Simulation summary

| formula | symmetry | system | theory | lowest zone-center optical phonon frequency (negative if imaginary) [1/cm] |
|---|---|---|---|---|
| tetragonal Zn2AgV | P4/mmm, tetragonal | - | HSE06 hybrid DFT | 90.19 |
| rhombohedral BiAuS2 | R-3m, rhombohedral | +1.5% biaxial strain in (0001), no Poisson relaxation | HSE06 hybrid DFT | 32.28 |
| monoclinic BiSn6Au3Sb2 | C2/m, monoclinic | - | r2SCAN meta-GGA | 40.98 |
| Zr3AgZn2 | P4/mmm | +0.8% biaxial strain in the (001) plane | GGA-PBEsol | 80.91 |
| trigonal Ga3NiSc2 | P3m1, trigonal | - | MACE-MPA-0 (machine-learned potential) | 112.2 |
| trigonal MoHfS3Te | P3m1, trigonal | - | rVV10 | 22.12 |
| rhombohedral CaSnO3 (calcium stannate) | R-3, rhombohedral | uniaxial strain ∥ [11-20]: -2% | MACE-MPA-0 (machine-learned potential) | 143.0 |
| orthorhombic Ga4SrBaS4Se4 | C222, orthorhombic | under 4 GPa | HSE06 hybrid DFT | 33.60 |